{"compound": "reaction Mo(Cp)* → Mo* + (Cp)* on Mo(110) precovered with 10.7 O per nm²", "system": "lateral cell area: 1.12 nm²", "method": "optB88-vdW//rev-vdW-DF2", "remark": "the same calculation in rev-vdW-DF2 missed its lab check on clean surfaces' barriers; the layer has a lower arrangement that the search missed; the saddle has no imaginary mode on a rigid slab; the layer rearranges into a higher form than its reference, and a lower one may exist; DFT didn't follow the whole path; it binds differently on the clean surface", "energy of the transition state less that on the clean surface, both relative to the gas [eV]": 2.77}
{"compound": "the reaction RuOF* → RuO* + F* on Ru(0001) precovered with 23.6 B per nm²", "system": "1.02 nm² cell", "method": "optB88-vdW//rev-vdW-DF2", "remark": "the same calculation in rev-vdW-DF2 missed its lab check on clean surfaces' barriers; the layer has a lower arrangement that the search missed; the surface itself rearranges; the search may have missed a lower arrangement of the layer; only an estimate, as no saddle converged", "energy of the transition state less that on the clean surface, both relative to the gas [eV]": -2.31}